Calculated properties

formula & symmetry & system & theory & result & experiment \\
\hline
triclinic LiTiSbO5 & P-1 & - & HSE06 hybrid DFT & calculated lowest direct bandgap 4.42 eV & - \\
orthorhombic C7H4NCl & Pmm2 & - & r²SCAN+D4 & volume per atom 19 Å^3/atom & - \\
MnCo2 & I4/mmm & - & r2SCAN meta-GGA & net magnetic moment μ 2.4 μ_B/atom & - \\
monoclinic Cs3Co2O5 & P21/m & transition: Curie & r²SCAN+U fit to orders & mean-field TC from exchange constants fitted to the energies of magnetic configurations 1112 K; Curie-Weiss temperature from energy mapping -1221 K; spin-wave bandwidth (total-energy mapping method) 148 meV & - \\
monoclinic magnesium fluosilicate (MgSiF6) & P21/c & - & G0W0 from r²SCAN & lowest direct r2SCAN+G0W0 bandgap 13.69 eV; offset of the smallest direct gap above the band gap in G0W0 starting from r2SCAN 0.00 eV & - \\
MnIr2B3 & P-62m & - & r2SCAN meta-GGA & E_f -0.2 eV atom⁻¹ & - \\
cubic Cs2GaSbBr6 & Fm-3m & - & HSE06 hybrid DFT & calculated lowest direct bandgap 0.50 eV & - \\
monoclinic NaBe2F5 & Cm & - & r²SCAN+rVV10 & E_f -3.3 eV atom⁻¹ & - \\
hexagonal trisodium bismuthide (Na3Bi) & P63/mmc & - & r²SCAN+rVV10 & ρ 3.99 g/cm^3; E_hull (compound itself excluded from the hull) 106 meV/atom; atomisation energy per atom 1.88 eV atom⁻¹; total density of states (TDOS) at EF 0.12 per eV per atom & density 3.7 g/cm³ (hexagonal, calculated density) \\
tetragonal RbVF4 & P4/mmm & - & r²SCAN+U & volume per atom 16 Å^3/atom & - \\
SrLaCu2O6 & P4/mmm & - & r2SCAN meta-GGA & net magnetic moment μ 0.0 μ_B/atom & - \\
Rb2C2O5 & P21 & - & r2SCAN meta-GGA & calculated band-gap energy 5.7 eV & - \\
Rb2OsNbO6 & P63mc & - & r2SCAN meta-GGA & volume per atom 15 Å^3/atom & - \\
rhombohedral GeVO3 & R3c & - & r²SCAN+U & volume per atom 10 Å^3/atom & - \\
hexagonal BaZn(CO3)F2 & P63/m & - & r²SCAN+rVV10 & ρ 5.10 g/cm^3; E_hull (compound itself excluded from the hull) -27 meV/atom; atomisation energy per atom 5.37 eV atom⁻¹ & - \\
spinel calcium chromite & - & - & r²SCAN+rVV10 & E_f -2.7 eV atom⁻¹ & CaCr2O4 (phase not stated): formation enthalpy -1830 kJ/mol, or -2.709 eV/atom (298 K) \\
tetragonal Cs5S2Cl & I4/mcm & - & HSE06 under pressure (with r²SCAN+rVV10's cells and pressures) & change in the lowest direct HSE06 energy gap per unit volumetric strain -4.42 eV & - \\
orthorhombic CaAuPb & Pnma & - & r2SCAN meta-GGA & E_f -0.7 eV atom⁻¹ & - \\
orthorhombic Sr2Bi2Fe4O11 & Amm2 & - & r2SCAN meta-GGA & net magnetic moment μ 0.0 μ_B/atom & - \\
tetragonal AgThNSe & P4/nmm & - & HSEsol & calculated band-gap energy 1.6 eV & - \\
monoclinic MgNi2Se4 & C2/m & - & r²SCAN+rVV10 & ρ 5.65 g/cm^3; atomisation energy per atom 3.76 eV atom⁻¹; total density of states (TDOS) at EF 0.443 per eV per atom & - \\
rhombohedral RbLiLu2Te4 & R-3m & - & r2SCAN meta-GGA & E_f -1.5 eV atom⁻¹ & - \\
LiNbO3-type FeScO3 & - & - & r²SCAN+U & compression modulus 195 GPa & - \\
cubic Ti3Bi & Pm-3n & - & r2SCAN meta-GGA & ρ 7.81 g/cm^3; atomisation energy per atom 4.27 eV atom⁻¹; total density of states (TDOS) at EF 0.53 per eV per atom & - \\
hexagonal Pr5Si3O12N & P63/m & - & r2SCAN meta-GGA & volume per atom 14 Å^3/atom & - \\
C11b Ti2Pd & - & - & r2SCAN meta-GGA & net magnetic moment μ 0.0 μ_B/atom & - \\
orthorhombic ZrBrCl2 & Pmmn & - & HSE06 hybrid DFT & calculated lowest direct bandgap 1.13 eV & - \\
HgReO4 & R-3m & - & r²SCAN+rVV10 & ρ 6.71 g/cm^3; E_hull (compound itself excluded from the hull) 74 meV/atom; atomisation energy per atom 4.71 eV atom⁻¹ & HgReO4 (phase not stated): density 7.23 g/cm³ \\
orthorhombic KMnNi3As3 & Cmcm & - & r²SCAN+rVV10 & ρ 6.20 g/cm^3; atomisation energy per atom 3.85 eV atom⁻¹; total density of states (TDOS) at EF 0.48 per eV per atom & - \\
cubic Cs2HgAsBr6 & Fm-3m & - & r²SCAN+rVV10 & ρ 5.02 g/cm^3; E_hull (compound itself excluded from the hull) 51 meV/atom; atomisation energy per atom 2.55 eV atom⁻¹; total density of states (TDOS) at EF 0.19 per eV per atom & - \\
rhombohedral lithium aluminum disulfide (LiAlS2) & R-3m & - & r²SCAN+rVV10 & ρ 2.59 g/cm^3; E_hull (compound itself excluded from the hull) 48 meV/atom; atomisation energy per atom 4.30 eV atom⁻¹ & - \\
triclinic LiFe3O4 & P1 & start: HSE06 & DFT (HSE06) & energy gap Eg of the HSE06 starting point for one-shot GW 1.11 eV & - \\